DFT (r2SCAN) gives monoclinic O4Sr [C2/c, no. 15] a reflectivity R(λ = 589 nm) of 87.54 %, a refractive index at 589 nm of 0.042, an extinction coefficient k at 589 nm of 0.498, a refractive index at 193 nm of 1.585 and an extinction coefficient k at 193 nm of 0.277.

TASK predicts that Cu3Si2GeP6 [C2] has a density of states N(E) averaged over approximately EF ± 0.4 eV of 0.311 states/eV per atom.